crystal & system & method & remark & (+3/+2) charge transition level above the a-InGaZn₄O₇ VBM [eV] & (+2/+1) charge transition level above the a-InGaZn₄O₇ VBM [eV] & (+2/0) charge transition level above the a-InGaZn₄O₇ VBM [eV] & (+1/0) charge transition level above the a-InGaZn₄O₇ VBM [eV] \\
\hline
N on O's site near the interface of amorphous Al2O3 on amorphous InGaZn4O7 & 1.0 Å into the amorphous InGaZn4O7 from interface 1, at a site bonded to 1 Al + 2 Ga + 1 Zn & HISS & one site in one model; a metastable level in HSE06; includes a wider rearrangement of the stack; the same calculation in HSE06 missed its lab check & 1.34 & 2.05 & 1.85 & 1.65 \\